With r²SCAN with HSE06 band edges, we obtain for a vacancy on the lanthanum sublattice (VLa) in monoclinic La(CN2)Cl (P21/m) (chemical potentials set by the host's decomposition products) a formation energy with the Fermi level at midgap of 5.46 eV.
Calculations on the (010) surface of orthorhombic Cu2MnGeS4 (terminated by 2 S, with 2 Cu beneath, from the bulk band edges) with HSE06 yield an electron affinity χ of 3.80 eV.
Calculations on the (001) surface of CsUVO6 (P21/c) (ending in O over V) with r²SCAN yield an E_surf of 0.53 J/m^2.
With r²SCAN+rVV10 with HSE06 band edges, we obtain for fluorine incorporated on the oxygen sublattice (FO) in monoclinic In2MoO4(TeO3)2 (P21/c) (at (0.08, 0.05, 0.33) on a 4e lattice site) a (+1/0) defect level above the top of the valence band of 3.10 eV and a donor ionization energy (+1/0) of 0.82 eV.
With r²SCAN+rVV10 with HSE06 band edges, we obtain for oxygen incorporated on the phosphorus sublattice (OP) in cubic ordered InAs0.25P0.75 (P-43m) (growth conditions most conducive to defect formation) a formation energy with the Fermi level at midgap of 1.50 eV.
With r²SCAN, we obtain for Sr7Hf(BO3)6 (R-3) a volume of 13.3 Å³/atom.
Calculations on the (111) surface of Heusler HoPd2Sn (Ho-terminated, with Pd beneath) with r²SCAN yield an E_vac − EF of 2.64 eV.
Calculations on a neutral vacancy on the aluminum sublattice (VAl) in cubic ordered AlSb0.75As0.25 (P-43m) (Al-rich growth conditions) with r²SCAN+rVV10 yield a defect formation energy without geometry optimisation of 3.63 eV.
With HSE06, we obtain for a vacancy on the oxygen sublattice (VO) in monoclinic ordered Hf0.5Zr0.5O2 (P21) (Wyckoff site 2a, x = 0.43, y = 0.14, z = 0.37) (remark: further charges may be stable) a (−1/−2) defect level above the top of the valence band of 5.07 eV and a (−1/−2) defect level below the bottom of the conduction band of 0.67 eV.
Calculations on O vacancy in Ruddlesden-Popper Ba2ZrO4 (I4/mmm) (site 4e at 0 0 0.16) with r²SCAN with HSE06 band edges (remark: further charges may be stable) yield an E_ZPL (hole capture, initial charge +1) of 2.94 eV, a dFC (hole capture, initial charge state +1) of 0.77 eV, an average phonon energy for hole capture in charge state +1 of 45 meV, a lower-bound Huang-Rhys factor for capture of a hole by the defect with charge +1 of 17.2, a classical nonradiative hole-trapping barrier (defect charge +1 before capture) of 1.52 eV and an emission peak energy for radiative hole capture in charge state +1 of 2.17 eV.
With HSE06, we obtain for the (001) surface of triclinic Rb2UO2Cl4·2H2O (P-1) (terminated by H (out of ClH), with OH, Cl (out of ClH) and Rb beneath, from the bulk band edges) an electron affinity χ of 4.32 eV.
With r²SCAN, we obtain for the (001) surface of tetragonal CaCoN (P42/mmc) (terminated by half a plane of Ca, with CoN beneath) (remark: The ionisation energy lies outside the usual range, so it may be wrong) a vertical relaxation of surface calcium (negative towards the centre of the slab) of -0.27 angstrom.